rearranged form of bare monoclinic HfO2(001), recoil ejection of Hf from the surface, kick along the outward normal to the Hf atom, which has 5 Hf-O bonds to the surface and lies 0.92 Å below the highest atom, 1.06 nm² cell at 0 K / r2SCAN molecular dynamics (remark: not checked against measurements) / residual outward E_trans of escaped HfO2 (est., E_recoil = 19.72 eV): 5.80 eV / residual outward E_trans of escaped HfO2 (est., E_recoil = 32.86 eV): 18.75 eV